Simulation summary

At the DFT-r2SCAN level, a Zn atom (bonded to 4 O; 3.77 Å from the defect) at an O vacancy (charge +2; the missing O was bonded to 2 In and 2 Zn; nearest metals In at 2.3 Å, In at 2.6 Å, Zn at 2.7 Å, Zn at 3.0 Å and Zn at 3.1 Å) in a-InGaZnO (In:Ga:Zn = 2:1:3) (remark: such values missed their lab check; a learned potential made the glass) shows a ⁶⁷Zn quadrupolar coupling constant C_Q of -14.8 MHz and an EFG tensor asymmetry of 0.44. At the DFT-r2SCAN level, a Zn atom (bonded to 4 O; 3.84 Å from the defect) at an O vacancy (charge 0; the missing O was bonded to 1 In, 1 Ga and 2 Zn; nearest metals In at 1.6 Å, Ga at 1.9 Å, Zn at 2.1 Å, Zn at 2.1 Å and Zn at 3.5 Å) in amorphous In-Ga-Zn oxide (In:Ga:Zn = 1:3:6) (remark: such values missed their lab check; a learned potential made the glass) shows a ⁶⁷Zn quadrupolar coupling constant C_Q of 17.0 MHz and an EFG tensor asymmetry of 0.57. At the HSE06 on r2SCAN geometries level, a Zn atom (bonded to 3 O; 3.54 Å from the defect) at interstitial H (charge -1; as a hydroxyl; nearest metals Zn at 2.5 Å, Zn at 2.5 Å, Zn at 2.6 Å, Zn at 2.6 Å and Zn at 2.9 Å) in amorphous Ga-Zn-O with Ga:Zn = 1:5 (remark: such values missed their lab check; a learned potential made the glass; it may ionize in a larger cell; metals trap two of the electrons, and in HSE06 such forms are almost never as stable as charge +1; includes a lasting rearrangement of the glass) shows a ⁶⁷Zn quadrupolar coupling constant C_Q of 13.8 MHz. At the LAK on r2SCAN geometries level, a Zn atom (bonded to 4 O; 3.83 Å from the defect) at interstitial H (charge -1; as H on metal; nearest metals Zn at 1.8 Å, In at 1.9 Å, In at 2.3 Å, Zn at 2.8 Å and Zn at 3.2 Å) in amorphous In-Zn-O with In:Zn = 1:2 (remark: such values missed their lab check; a learned potential made the glass; usually not the lowest form at this charge; includes a lasting rearrangement of the glass; the sign means little, as η is near 1) shows a ⁶⁷Zn quadrupolar coupling constant C_Q of -10.0 MHz. At the LAK on r2SCAN geometries level, a Zn atom (bonded to 4 O; 3.02 Å from the defect) at interstitial H (charge +1; as a hydroxyl; nearest metals Ga at 2.4 Å, Zn at 2.4 Å, Zn at 2.5 Å, Zn at 2.9 Å and Zn at 3.0 Å) in amorphous Ga-Zn oxide (Ga:Zn = 1:2) (remark: such values missed their lab check; a learned potential made the glass; includes a lasting rearrangement of the glass) shows a ⁶⁷Zn quadrupolar coupling constant C_Q of 30.2 MHz. At the LAK on r2SCAN geometries level, a Zn atom (bonded to 4 O at 1.89 to 2.07 Å) in amorphous Ga-Zn-O with Ga:Zn = 1:1 (non-defective cell, melt-quench realization 6) (remark: such values missed their lab check; a learned potential made the glass) shows a ⁶⁷Zn quadrupolar coupling constant C_Q of -23.6 MHz. According to DFT-r2SCAN, a Zn atom (bonded to 5 O; 3.58 Å from the defect) at an O vacancy holding one H (charge -1; as H on metal; the missing O was bonded to 1 In and 3 Zn; nearest metals In at 1.5 Å, Zn at 1.8 Å, Zn at 1.9 Å, Zn at 2.2 Å and In at 3.3 Å) in amorphous In-Zn-O with In:Zn = 1:3 (remark: such values missed their lab check; a learned potential made the glass; it may ionize in a larger cell; metals trap two of the electrons, and in HSE06 such forms are almost never as stable as charge +1) has a ⁶⁷Zn quadrupolar coupling constant C_Q of -12.1 MHz and an EFG tensor asymmetry of 0.18. According to HSE06 on r2SCAN geometries, a Zn atom (bonded to 4 O; 3.21 Å from the defect) at an O vacancy (charge +2; the missing O was bonded to 4 Zn; nearest metals Zn at 2.1 Å, Zn at 2.4 Å, Zn at 2.5 Å, Zn at 3.1 Å and Zn at 3.2 Å) in amorphous In-Zn-O with In:Zn = 1:5 (remark: such values missed their lab check; a learned potential made the glass; includes a lasting rearrangement of the glass) has a ⁶⁷Zn quadrupolar coupling constant C_Q of 24.5 MHz. At the r2SCAN with semicore states level, a Zn atom (bonded to 4 O at 1.94 to 2.03 Å) in a-InGaZnO (In:Ga:Zn = 1:4:1) (non-defective cell, melt-quench realization 6) (remark: such values missed their lab check; a learned potential made the glass) shows a ⁶⁷Zn quadrupolar coupling constant C_Q of -18.2 MHz. At the DFT-r2SCAN level, a Zn atom (bonded to 4 O; 3.43 Å from the defect) at an O vacancy (charge +2; the missing O was bonded to 1 In and 2 Ga; nearest metals Ga at 2.4 Å, In at 2.5 Å, Ga at 3.4 Å, In at 3.4 Å and Ga at 3.4 Å) in amorphous In-Ga-Zn oxide (In:Ga:Zn = 2:3:1) (remark: such values missed their lab check; a learned potential made the glass; includes a lasting rearrangement of the glass) shows a ⁶⁷Zn quadrupolar coupling constant C_Q of 15.5 MHz and an EFG tensor asymmetry of 0.20. At the DFT-r2SCAN level, a Zn atom (bonded to 3 O; to 4 O without the defect; 2.53 Å from the defect) at an O vacancy with one H 3.7 Å away (charge -1; as H on metal; the missing O was bonded to 1 In and 2 Zn; the metals nearest to the vacant site are In at 1.7 Å, Zn at 1.8 Å, Zn at 1.9 Å, Zn at 2.5 Å and Zn at 3.2 Å) in InGaZnO4 in a low-density amorphous state at 5.24 g/cm³ (remark: such values missed their lab check; a learned potential made the glass; metals trap two of the electrons, and in HSE06 such forms are almost never as stable as charge +1) shows a ⁶⁷Zn quadrupolar coupling constant C_Q of 50.2 MHz and an EFG tensor asymmetry of 0.53. At the LAK on r2SCAN geometries level, a Zn atom (bonded to 4 O; 3.98 Å from the defect) at an O vacancy holding two H (charge 0; as two H on metals; the missing O was bonded to 1 In and 2 Ga; nearest metals Ga at 2.1 Å, In at 2.1 Å, Ga at 2.4 Å, Ga at 3.2 Å and In at 3.7 Å) in a-InGaZnO (In:Ga:Zn = 3:2:1) (remark: such values missed their lab check; a learned potential made the glass) shows a ⁶⁷Zn quadrupolar coupling constant C_Q of 27.3 MHz. According to HSE06 on r2SCAN geometries, a Zn atom (neighbours O at 1.97, 2.04, 2.06 and 2.37 Å; H at 1.78 Å; nearest metal Zn at 2.98 Å; 1.78 Å from the defect) at an O vacancy holding two H (charge +2; as one H on metal and a hydroxyl; the missing O was bonded to 2 In and 2 Zn; nearest metals In at 1.9 Å, Zn at 2.1 Å, Zn at 2.2 Å, Ga at 3.1 Å and In at 3.2 Å) in amorphous In-Ga-Zn oxide (In:Ga:Zn = 1:1:4) (remark: such values missed their lab check; a learned potential made the glass) has a ⁶⁷Zn quadrupolar coupling constant C_Q of 8.4 MHz and an EFG tensor asymmetry of 0.79. According to DFT-r2SCAN, a Zn atom (bonded to 4 O; 3.65 Å from the defect) (the higher in coupling of 2 such) at an O vacancy (charge 0; the missing O was bonded to 1 In and 2 Zn; nearest metals Zn at 1.4 Å, Zn at 1.7 Å, In at 1.9 Å, Zn at 3.4 Å and Zn at 3.5 Å) in amorphous In-Zn-O with In:Zn = 1:1 (remark: such values missed their lab check; a learned potential made the glass) has a ⁶⁷Zn quadrupolar coupling constant C_Q of 25.3 MHz and an EFG tensor asymmetry of 0.57.